First-principles data

According to PBE0-D3(BJ)/SMD//B3LYP-D4, the aqueous cleavage of the Si-Cl bond of Si(OSiH3)(OH)2-Cl (a cluster model of SiO2 with leftover Cl) by HF (3 further explicit waters, etchant at 1 mol/L, associative path) (remark: this method missed its lab check) has a Gibbs energy of the reactant complex relative to the separated reactants (25 °C) of 14.4 kJ/mol, a Gibbs energy of the first transition state relative to the separated reactants (Si-F forms and 2 H transfers, 25 °C) of 45.7 kJ/mol, a Gibbs energy of the intermediate relative to the separated reactants (adduct, 25 °C) of 20.1 kJ/mol, a Gibbs energy of the second transition state relative to the separated reactants (Si-Cl breaks, 25 °C) of 21.8 kJ/mol and a Gibbs energy of the product complex relative to the separated reactants (25 °C) of -31.5 kJ/mol.

According to HSE06, a peroxo defect of charge +2 arising from hole self-trapping in noncrystalline In-Ga oxide (In:Ga molar ratio 1:5) (on atoms within a few Å of an O site at the top of the valence band, originally bonded to Ga at 1.84 Å, Ga at 1.89 Å, Ga at 1.95 Å) (remark: a learned potential made the glass; not checked against measurements, and a related check on crystals missed; a single hole may be bound too weakly; one site in one model) has an effective correlation energy U of -0.83 eV.